Computed values

Crystal  Space group  Functional  Remark  Mean electron effective mass [electron masses]
ordered AlP0.2As0.8  Imm2, no. 44  LDA  doubtful  0.32
ordered GaSe0.5S0.5  C2/m, no. 12  r2SCAN+rVV10  -  0.18